Computed values

- [Ba(C₂H₄NO₂)(H₂O)₈]⁺(aq), capped square antiprismatic, singlet, ligand bound by 1 carboxyl O; ligand, in any protonation state: glycinate: B3LYP-D4/C-PCM with 12 explicit outer waters average Ba–O bond distance for coordinated carboxy groups 2.790 angstrom, average Ba–Ow bond distance 2.917 angstrom, number of H-bonds donated to outer-shell waters 13, number of H-bonds accepted from outer-shell waters 8